formula; system; method; remark; segregation energy relative to the most stable site in bulk NiSi (negative if bound) [eV]
MnP-type NiSi (2 -3 5)/(-1 0 -1) asymmetric 104° grain boundary doped with interstitial oxygen; 156 sites prescreened with a machine-learned potential, this one at rank 19 from the most stable, 0.79 solute atoms per square nanometre; RPBE; "not checked against measurements; may depend on the cell's size"; -1.06